First-principles data

r2SCAN+U+rVV10 run on HfFeCl6 (space group C2/c, no. 15) finished: mean Bader basin volume (Fe) = 10.8 Å³, mean Bader basin volume (Hf) = 11.4 Å³, mean Bader basin volume (Cl) = 29.3 Å³
r2SCAN run on WNiB (space group Pnma) finished: mean Bader basin volume (W) = 12.6 Å³, mean Bader basin volume (Ni) = 9.6 Å³, mean Bader basin volume (B) = 8.4 Å³
r2SCAN run on GaNb3P6O24 (space group R3, no. 146) finished: mean Bader basin volume (Ga) = 6.5 Å³, mean Bader basin volume (Nb) = 8.8 Å³, mean Bader basin volume (P) = 2.8 Å³, mean Bader basin volume (O) = 16.3 Å³
r2SCAN+U+rVV10 run on Ti2Rb3Br9 (space group Cmc2_1, no. 36) finished: mean Bader basin volume (Rb) = 29.2 Å³, mean Bader basin volume (Ti) = 10.3 Å³, mean Bader basin volume (Br) = 37.1 Å³
r2SCAN run on RhWTaTi (space group F-43m, no. 216) finished: mean Bader basin volume (Ti) = 9.5 Å³, mean Bader basin volume (Ta) = 14.3 Å³, mean Bader basin volume (W) = 20.0 Å³, mean Bader basin volume (Rh) = 19.1 Å³
r2SCAN run on Sn5Mg2 (space group Pmmn, no. 59) finished: mean Bader basin volume (Mg) = 8.0 Å³, mean Bader basin volume (Sn) = 32.7 Å³
r2SCAN run on FeZr4 (space group I4/m, no. 87) finished: mean Bader basin volume (Zr) = 20.4 Å³, mean Bader basin volume (Fe) = 21.0 Å³
r2SCAN run on Mg6Ag5Sn (space group Immm) finished: mean Bader basin volume (Mg) = 6.4 Å³, mean Bader basin volume (Ag) = 30.3 Å³, mean Bader basin volume (Sn) = 35.9 Å³
r2SCAN+rVV10 run on Tl4GeCl6 (space group Cc, no. 9) finished: mean Bader basin volume (Tl) = 31.8 Å³, mean Bader basin volume (Ge) = 20.8 Å³, mean Bader basin volume (Cl) = 29.5 Å³
r2SCAN run on Au2Ca2Ba (space group I4/mmm, no. 139) finished: mean Bader basin volume (Ba) = 32.1 Å³, mean Bader basin volume (Ca) = 16.9 Å³, mean Bader basin volume (Au) = 45.0 Å³
r2SCAN run on Ga4La3Ge (space group I4/mcm, no. 140) finished: mean Bader basin volume (La) = 23.9 Å³, mean Bader basin volume (Ga) = 24.3 Å³, mean Bader basin volume (Ge) = 30.0 Å³
r2SCAN run on Pd6MgCa5 (space group Immm, no. 71) finished: mean Bader basin volume (Ca) = 13.3 Å³, mean Bader basin volume (Mg) = 6.4 Å³, mean Bader basin volume (Pd) = 28.9 Å³
r2SCAN run on alpha-BP3N6 finished: mean Bader basin volume (B) = 1.5 Å³, mean Bader basin volume (P) = 3.3 Å³, mean Bader basin volume (N) = 14.0 Å³
r2SCAN+rVV10 run on HfPuRb2Te4 (space group P2/m, no. 10) finished: mean Bader basin volume (Rb) = 29.5 Å³, mean Bader basin volume (Pu) = 23.7 Å³, mean Bader basin volume (Hf) = 16.4 Å³, mean Bader basin volume (Te) = 46.0 Å³
r2SCAN run on IrLaB (space group Cmce, no. 64) finished: mean Bader basin volume (La) = 21.9 Å³, mean Bader basin volume (Ir) = 24.6 Å³, mean Bader basin volume (B) = 10.7 Å³
r2SCAN run on Al2CaSr2Ge2 (space group Immm, no. 71) finished: mean Bader basin volume (Sr) = 21.8 Å³, mean Bader basin volume (Ca) = 16.3 Å³, mean Bader basin volume (Al) = 19.3 Å³, mean Bader basin volume (Ge) = 43.9 Å³
r2SCAN+rVV10 run on Li2OsBr6 (space group P-31m) finished: mean Bader basin volume (Li) = 3.7 Å³, mean Bader basin volume (Os) = 15.4 Å³, mean Bader basin volume (Br) = 33.8 Å³
r2SCAN run on PtRhLa2 (space group Amm2, no. 38) finished: mean Bader basin volume (La) = 21.9 Å³, mean Bader basin volume (Rh) = 25.8 Å³, mean Bader basin volume (Pt) = 28.1 Å³
r2SCAN run on Zn4Zr3Sc (space group P4/mmm, no. 123) finished: mean Bader basin volume (Sc) = 12.1 Å³, mean Bader basin volume (Zr) = 17.1 Å³, mean Bader basin volume (Zn) = 20.9 Å³
r2SCAN run on Au4MnHf (space group C2/m, no. 12) finished: mean Bader basin volume (Hf) = 12.6 Å³, mean Bader basin volume (Mn) = 11.4 Å³, mean Bader basin volume (Au) = 20.6 Å³
r2SCAN+rVV10 run on ThK2GeTe4 (space group P2/m, no. 10) finished: mean Bader basin volume (K) = 22.6 Å³, mean Bader basin volume (Th) = 24.2 Å³, mean Bader basin volume (Ge) = 21.2 Å³, mean Bader basin volume (Te) = 48.2 Å³
r2SCAN+rVV10 run on SiH (space group P-3m1, no. 164) finished: mean Bader basin volume (Si) = 18.5 Å³, mean Bader basin volume (H) = 13.3 Å³
r2SCAN+rVV10 run on Cs2Hg2PdCl8 (space group C2/m) finished: mean Bader basin volume (Cs) = 35.5 Å³, mean Bader basin volume (Hg) = 22.8 Å³, mean Bader basin volume (Pd) = 19.4 Å³, mean Bader basin volume (Cl) = 29.8 Å³
r2SCAN run on Au2Mg3Ca (space group Pmc2_1, no. 26) finished: mean Bader basin volume (Ca) = 14.3 Å³, mean Bader basin volume (Mg) = 8.0 Å³, mean Bader basin volume (Au) = 45.7 Å³
r2SCAN run on TaTi5C5 (space group C2/m, no. 12) finished: mean Bader basin volume (Ti) = 9.8 Å³, mean Bader basin volume (Ta) = 10.6 Å³, mean Bader basin volume (C) = 12.8 Å³
r2SCAN+rVV10 run on cubic BiNa3 finished: mean Bader basin volume (Na) = 11.4 Å³, mean Bader basin volume (Bi) = 74.0 Å³
r2SCAN+rVV10 run on C12H11I2N2ORh (space group P-1) finished: mean Bader basin volume (N) = 11.6 Å³, mean Bader basin volume (H) = 6.4 Å³, mean Bader basin volume (Rh) = 14.0 Å³, mean Bader basin volume (C) = 10.5 Å³, mean Bader basin volume (O) = 19.3 Å³, mean Bader basin volume (I) = 49.6 Å³
r2SCAN run on Cd3TeO6 (space group P2_1/c, no. 14) finished: mean Bader basin volume (Cd) = 14.1 Å³, mean Bader basin volume (Te) = 8.5 Å³, mean Bader basin volume (O) = 12.5 Å³
r2SCAN run on Ti3W3B4 (space group Amm2) finished: mean Bader basin volume (Ti) = 9.1 Å³, mean Bader basin volume (W) = 15.1 Å³, mean Bader basin volume (B) = 10.1 Å³
r2SCAN run on Pd7SnSb2Te2 (space group I4/mmm) finished: mean Bader basin volume (Pd) = 18.0 Å³, mean Bader basin volume (Sn) = 15.7 Å³, mean Bader basin volume (Sb) = 25.3 Å³, mean Bader basin volume (Te) = 27.6 Å³
r2SCAN+U run on cubic double perovskite IrNiSr2O6 finished: mean Bader basin volume (Sr) = 15.8 Å³, mean Bader basin volume (Ni) = 8.0 Å³, mean Bader basin volume (Ir) = 10.1 Å³, mean Bader basin volume (O) = 12.0 Å³
r2SCAN run on GaZn2V2 (space group Cmcm, no. 63) finished: mean Bader basin volume (V) = 12.3 Å³, mean Bader basin volume (Zn) = 14.7 Å³, mean Bader basin volume (Ga) = 16.7 Å³